DFT results

r2SCAN meta-GGA run on Na2NbAsO6 (Imma) finished: magnetization M = 0.00 Bohr magnetons per atom
r2SCAN+rVV10 run on Tl2AgCuTe2 (Pmc2_1) finished: magnetization M = 0.00 Bohr magnetons per atom
r2SCAN meta-GGA run on La4Cu3IrO12 (P-1) finished: magnetization M = 0.10 Bohr magnetons per atom
r2SCAN meta-GGA run on Ba3Mn4Rh2As6 (I4/mmm) finished: magnetization M = 0.00 Bohr magnetons per atom
HSE06 hybrid DFT run on Ca3WO6 (P21/c) finished: magnetization M = 0.00 Bohr magnetons per atom
DFT (PBE) run on NpPd2Cd3 (P6/mmm) finished: magnetization M = 0.80 Bohr magnetons per atom
r2SCAN+rVV10 run on Cs2Hg6Te7 (P4_2nm) finished: magnetization M = 0.00 Bohr magnetons per atom
HSE06 hybrid DFT run on K2Sn2O3 (I2_13) finished: magnetization M = 0.00 Bohr magnetons per atom
r2SCAN meta-GGA run on Ca2AgO3 (Immm) finished: magnetization M = 0.00 Bohr magnetons per atom
r2SCAN+rVV10 run on Tl2AgAuCl4 (P4_2/mcm) finished: magnetization M = 0.00 Bohr magnetons per atom
DFT (PBE) run on Ni4Zn3Al (Im-3m) finished: magnetization M = 0.00 Bohr magnetons per atom
DFT (PBE) run on Ra(IO3)2 (C2/c) finished: magnetization M = 0.00 Bohr magnetons per atom